rhombohedral lanthanum iron gallium oxide La$_4$FeGa$_3$O$_{12}$ (space group R$\bar{3}$c) was studied in r2SCAN+U, where its density equals 7.07 g/cm³ and its energy above competing phases equals 8 meV/atom. triclinic magnesium beryllium tin telluride Mg$_3$Be$_8$SnTe$_{12}$ (space group P1) was studied in r²SCAN, where its electronic permittivity by r2SCAN equals 7.44. the (100) orthorhombic zinc beryllium sulfide Zn$_{25}$Be$_2$S$_{26}$ surface (space group Imm2) was studied in r²SCAN, where its surface energy equals 0.51 J/m2. rhombohedral indium zirconium telluride InZrTe$_2$ (space group R$\bar{3}$m) was studied in r2SCAN+rVV10, where its net moment equals 0.00 μB/atom. Fe4GaAl5 (space group Pmmm) was studied in r²SCAN, where its theoretical band gap equals 0.00 eV. Within r2SCAN+rVV10, cubic Ni-Pt-Al compound NiPtAl$_2$ (space group Fm$\bar{3}$m) is found to have a shear modulus of 56 GPa and a Young's modulus of 154 GPa. the (001) tetragonal Ta$_5$C$_4$H surface (space group I4/m) was studied in r²SCAN (remark: on (001), N next to Ta, H to C and Ta), where its barrier to splitting gaseous NH3 in r2SCAN equals 0.32 eV, its barrier to splitting adsorbed NH3 in r2SCAN equals 1.42 eV and its transition-state energy for splitting NH3 in r2SCAN equals 0.32 eV. The (110) surface of beta-PtO2 (space group Pnnm) was studied in r²SCAN, where its work function equals 7.03 eV. monoclinic cesium sodium platinum telluride CsNaPtTe$_3$ (space group P2$_1$/m) was studied in r2SCAN+rVV10, where its density equals 5.43 g/cm³, its energy above competing phases equals 99 meV/atom and its cohesive energy equals 3.33 eV/atom. orthorhombic tantalum silicide Ta$_3$Si (space group Pnma) was studied in r²SCAN, where its shear modulus equals 102 GPa and its Young's modulus equals 263 GPa. trigonal hafnium zirconium tin nitride Hf$_4$Zr$_2$Sn$_3$N$_4$ (space group P3m1) was studied in r²SCAN, where its shear modulus equals 101 GPa and its Young's modulus equals 250 GPa. Within DD-r2SCANH with spin-orbit coupling, orthorhombic barium copper phosphide BaCuP (space group Pnma) is found to have an excess of the least direct gap over the band gap by DD-r2SCANH of 0.00 eV. infinite-layer LaNiO$_2$ was studied in r²SCAN, where its net moment equals 0.00 μB/atom. the (221) triclinic C$_2$Hf$_3$N$_3$Ti$_3$ surface (space group P1) was studied in r²SCAN, where its surface energy equals 1.87 J/m2. the (0001) trigonal AsPt$_3$Te$_5$ surface (space group P31m) was studied in r²SCAN (remark: on the AsTe2 side of (0001), S next to Te, H to As), where its barrier to splitting gaseous H2S in r2SCAN equals 0.65 eV, its barrier to splitting adsorbed H2S in r2SCAN equals 0.75 eV, its transition-state energy for splitting H2S in r2SCAN equals 0.65 eV and its energy of H2S's fragments side by side in r2SCAN equals 0.48 eV. KYNb6Cl18 (space group R3) was studied in r2SCAN+rVV10, where its density equals 3.52 g/cm³, its energy above competing phases equals -16 meV/atom and its cohesive energy equals 4.53 eV/atom. the (10$\bar{1}$0) cinnabar mercury(II) telluride surface was studied in r2SCAN+rVV10, where its surface energy equals 0.29 J/m2. tetragonal BaCuO$_3$RaScTe (space group P4/nmm) was studied in HSE, where its theoretical band gap equals 2.14 eV. Within a learned potential, on slabs that it relaxed and DFT didn't, tetragonal vanadium(III) oxide hydroxide (VO(OH)) (space group I4/m) is found to have a mean surface energy of the equilibrium shape, from slabs that a learned potential relaxed and DFT didn't of 0.66 J/m², a share of the equilibrium shape on its main form of face, from slabs that a learned potential relaxed and DFT didn't of 69 %, a flatness of the equilibrium shape, from slabs that a learned potential relaxed and DFT didn't of 1, an elongation of the equilibrium shape, from slabs that a learned potential relaxed and DFT didn't of 1.95 and a sphericity of the equilibrium shape, from slabs that a learned potential relaxed and DFT didn't of 0.84. V17S32 (space group C2/m) was studied in r²SCAN, where its mean surface energy of the equilibrium shape equals 0.27 J/m², its share of the equilibrium shape on its main form of face equals 41 %, its flatness of the equilibrium shape equals 1.66, its elongation of the equilibrium shape equals 1.14, its sphericity of the equilibrium shape equals 0.84 and its formation energy of a 5 nm particle equals -1.019 eV per atom. Ba3CrN3 (space group P63/m) was studied in r²SCAN, where its density equals 5.11 g/cm³, its energy above competing phases equals -44 meV/atom and its cohesive energy equals 4.36 eV/atom. orthorhombic nickel iridium platinum boride Ni$_3$IrPt$_6$B (space group Cmcm) was studied in r²SCAN, where its density equals 17.36 g/cm³, its energy above competing phases equals 117 meV/atom, its cohesive energy equals 5.63 eV/atom and its states at Fermi level equals 0.80 per eV per atom. Within r²SCAN, a neutral vacant N site in monoclinic titanium tungsten nitride Ti$_2$W$_7$N$_{10}$ (space group Pm) is found to have a change of the net moment by a vacancy of 0.00 μB. ZnGa2SnN4 (space group Pmn21) was studied in HSE, where its theoretical band gap equals 2.11 eV.